Within PBEsol, AuCuMg₃Y₂ (space group C2, No. 5) (C2-ordered) is found to have a formation energy per atom of -0.33 eV/atom. As₂Cd₂CsK (space group P3m1, No. 156) was studied in LDA (remark: doubtful: it includes the strain energy of another functional's geometry), where its formation energy per atom equals -0.31 eV/atom. Within LDA, C₆H₈FNSe₂ (space group P4₁, No. 76) (remark: doubtful: it includes the strain energy of another functional's geometry) is found to have a formation energy per atom of -0.12 eV/atom. Within r2SCAN, Pt5Co2Sn (space group I4/mmm) is found to have a formation energy per atom of -0.24 eV/atom. Within PBEsol, CPb₃Si (space group Ima2, No. 46) is found to have a formation energy per atom of 0.51 eV/atom. Au₆TiY₂ (space group P6/mmm, No. 191) was studied in HSE06 (remark: doubtful: it includes the strain energy of another functional's geometry), where its formation energy per atom equals -0.53 eV/atom. Within rev-vdW-DF2, O₆Si₃Sn (space group R3, No. 146) (R3 chemical order, 50% hetero-pairs) is found to have a formation energy per atom of -2.06 eV/atom. Within PBEsol, Ta8Si (space group I4/mmm) is found to have a formation energy per atom of -0.09 eV/atom. SnGeSeTe (space group R3m) was studied in rSCAN (remark: doubtful: it includes the strain energy of another functional's geometry), where its formation energy per atom equals -0.19 eV/atom. Within PET-OMat-S (machine-learned potential), AgNbSi₂ (space group P4/nmm, No. 129) is found to have a formation energy per atom of -0.21 eV/atom. MoSe₆V₂ (space group P1, No. 1) (P1-ordered) was studied in r2SCAN (remark: doubtful: it includes the strain energy of another functional's geometry), where its formation energy per atom equals -0.72 eV/atom. AlCr₆P (space group Pm3̄, No. 200) was studied in vdW-DF-cx, where its formation energy per atom equals -0.23 eV/atom. Within MS-B86bl, GaPdTa₆ (space group Pm3̄, No. 200) is found to have a formation energy per atom of -0.15 eV/atom. Within r2SCAN+rVV10, F₃₀O₆S₇ (space group R3̄, No. 148) is found to have a formation energy per atom of -1.67 eV/atom. Within PBEsol, MgZrFeGe2 (space group C2/m) is found to have a formation energy per atom of -0.44 eV/atom. Within PBEsol, Cr₅V (space group Cmmm, No. 65) is found to have a formation energy per atom of -0.05 eV/atom. Cu₂NbNi₂Rh (space group Imm2, No. 44) was studied in optB88-vdW (remark: doubtful: it includes the strain energy of another functional's geometry), where its formation energy per atom equals -0.17 eV/atom. ZnWO₄ (zinc tungstate) (space group C2/c, No. 15) was studied in r2SCAN+rVV10, where its formation energy per atom equals -2.12 eV/atom. Measurements on ZnWO4 (monoclinic, P2/c) find a formation enthalpy of -1273.8 kJ/mol (298 K). Al₃Se₂ (space group R3̄m, No. 166) was studied in MACE-MPA-0 (machine-learned potential), where its formation energy per atom equals -0.31 eV/atom. Within MACE-MPA-0 (machine-learned potential), VCrGaC (space group P-3m1) is found to have a formation energy per atom of -0.36 eV/atom. Within LDA, Hg₂SSe (space group I4₁/amd, No. 141) (remark: doubtful: it includes the strain energy of another functional's geometry) is found to have a formation energy per atom of -0.10 eV/atom. C₄H₆N₄O₃Te₂ (space group P1̄, No. 2) was studied in rVV10, where its formation energy per atom equals -0.11 eV/atom. GaPt₁₀Y₂Zn₃ (space group Amm2, No. 38) was studied in PET-OMat-S (machine-learned potential), where its formation energy per atom equals -0.79 eV/atom. Within PBEsol+SOC, cubic perovskite potassium cadmium fluoride (remark: doubtful: it includes the strain energy of another functional's geometry) is found to have a formation energy per atom of -2.40 eV/atom.